compound  case  method  remark  result
(101) surface of α-cristobalite SiO2 with a single-silanol density of 4.9 nm⁻²  C atom (in a molecule with no bond to the surface; bonded to 2 H and 2 C; one of 2 alike) of intact adsorbed (1,3-cyclohexadiene)(methylcyclopentadienyl)iridium, coverage 0.61 × 10¹⁴ cm⁻²  r2SCAN on r2SCAN+rVV10 geometries  -  Bader atomic charge q(C) in the electronic ground state 0.06 e; Bader charge on C in the core-hole state, including the charge of the hole -1.07 e; gain in QTAIM electron population of the adsorbate due to the core hole (exaggerates the charge transfer) 0.05; initial-state ΔBE(C 1s) range across like atoms (max − min) 0.10 eV
bare 2×2 adatom–rest-atom reconstructed (111) face of Si  C atom (bonded to 2 H, O and C) of intact adsorbed EtOH, coverage 0.65 × 10¹⁴ cm⁻²  r2SCAN on r2SCAN+rVV10 geometries  the real surface's full reconstruction is left out; less sure, as electrons probably drifted into a level that the hole pulls down  Bader charge on C in the core-hole state, including the charge of the hole -0.66 e; gain in QTAIM electron population of the adsorbate due to the core hole (exaggerates the charge transfer) 0.27